According to r²SCAN, a Zn atom (neighbours O at 1.90, 2.02, 2.03, 2.15 and 2.35 Å; nearest metal Zn at 2.72 Å; 3.85 Å from the defect) at interstitial H (charge 0; as H on metal; nearest metals Zn at 1.7 Å, Ga at 2.2 Å, Zn at 2.8 Å, Ga at 2.8 Å and Ga at 3.0 Å) in amorphous InGaZnO4 (remark: a learned potential made the glass; the isotropic part lacks core polarization; this form is never the stable one in HSE06) has an isotropic ⁶⁷Zn hyperfine coupling of -6.3 MHz, a principal ⁶⁷Zn hyperfine value (smallest in size) of -5.5 MHz, a principal ⁶⁷Zn hyperfine value (middle in size) of -6.1 MHz and a principal ⁶⁷Zn hyperfine value (largest in size) of -7.3 MHz.